First-principles data

## AgAu$_{3}$Sc$_{2}$ (space group P4mm)
PET-OMat-S (machine-learned potential) results
B$_{0}$: 108 GPa

## Al$_{2}$GaAs$_{2}$Sb (space group Pm)
MACE-MPA-0 (machine-learned potential) results
B$_{0}$: 64 GPa

## Al$_{4}$Ga$_{2}$N$_{5}$As (space group Cm)
PET-OMat-S (machine-learned potential) results
B$_{0}$: 144 GPa

## Ti2CuPdGa2 (space group P-6m2)
DFT (PBEsol) results
B$_{0}$: 148 GPa

## ThNa$_{2}$Sb$_{2}$ (space group P$\bar{3}$m1)
PBEsol+D4+SOC results
B$_{0}$: 40 GPa

## SrAgSn (space group Imm2)
DFT (PBEsol) results
B$_{0}$: 50 GPa

## Ag$_{4}$PdNiY$_{6}$ (space group C2/m)
MACE-MPA-0 (machine-learned potential) results
B$_{0}$: 70 GPa

## In$_{3}$GaAs$_{2}$PSb (space group Cm)
PET-OMat-S (machine-learned potential) results
B$_{0}$: 49 GPa

## HfGeSe$_{4}$ (space group I4$_{1}$/a)
SevenNet-l3i5 (machine-learned potential) results
B$_{0}$: 71 GPa

## Ba3Ga3Ge2SbO14 (space group P321)
MACE-MPA-0 (machine-learned potential) results
B$_{0}$: 88 GPa

## AgAl7 (space group Fm-3m)
PET-OMat-S (machine-learned potential) results
B$_{0}$: 74 GPa

## SnTlCsF$_{6}$ (space group P312)
PET-MAD-S 1.6 (machine-learned potential) results
B$_{0}$: 17 GPa